Computed values

r²SCAN predicts that an O atom (bonded to 2 In and 2 Zn; 3.25 Å from the defect) at interstitial H (charge -1; as a hydroxyl; nearest metals Zn at 2.4 Å, Zn at 2.5 Å, Zn at 2.8 Å, Zn at 2.8 Å and Zn at 2.8 Å) in amorphous In-Zn-O with In:Zn = 1:1 (remark: not checked against measurements; a learned potential made the glass; it may ionize in a larger cell; metals trap two of the electrons, and in HSE06 such forms are almost never as stable as charge +1; without the cell's charged background, about 0.2 eV higher per unit of positive charge; with the core hole its sign may differ) has an initial-state ΔBE(O 1s) vs. the O mean in the defect-free film of 0.17 eV and an initial-state O 1s core-level binding energy shift relative to the same atom in the defect-free structure of 0.12 eV.
r²SCAN predicts that an O atom (bonded to 4 Zn; 3.26 Å from the defect) at an O vacancy holding one H (charge +1; as H on metal; the missing O was bonded to 5 Zn; nearest metals Zn at 1.9 Å, Zn at 2.3 Å, Zn at 2.3 Å, Zn at 2.4 Å and Zn at 2.7 Å) in amorphous Ga-Zn-O with Ga:Zn = 1:5 (remark: such values missed their lab check; a learned potential made the glass) has a nuclear quadrupole coupling constant C_Q of ¹⁷O of 3.53 MHz and a η_Q of 0.13.